Computed values

According to r2SCAN, the (0 0 1) surface of BaIr$_{2}$GaP (barium iridium gallium phosphide) (I4mm, #107) (top layer Ba, then P) has an electron work function of 2.65 eV.
At the r2SCAN level, the (101) surface of LaAl4 (I4/mmm) (ending in half a plane of La over Al) shows an electron work function of 3.21 eV.
According to r2SCAN, the (0 0 1) surface of CaY$_{3}$In$_{2}$ intermetallic (Pmma, #51) (top layer YIn, then YIn and 2 Y) has an electron work function of 3.31 eV.
According to r2SCAN, TaV$_{2}$ Laves phase (1 1 1) (Fd$\bar{3}$m, #227) (top layer 3 V, then Ta) has an electron work function of 4.39 eV.
According to r2SCAN, the (10$\bar{1}$0) surface of SrAlGe (strontium aluminum germanide) (P$\bar{6}$m2, #187) (top layer half a layer of Sr, then Al) has an electron work function of 2.85 eV.
At the r2SCAN level, the (10$\bar{1}$0) surface of Ni$_{2}$Ge (nickel germanide) (P6$_{3}$/mmc, #194) (top layer NiGe, then 2 Ni) shows an electron work function of 4.84 eV.
At the r2SCAN level, the (2 0 $\bar{1}$) surface of Mg$_{5}$Rh intermetallic (C2/m, #12) (top layer Mg, then Mg and Rh) shows an electron work function of 3.02 eV.
According to r2SCAN, the (001) surface of WMo3 (Immm) (ending in WMo over 2 Mo) has an electron work function of 4.72 eV.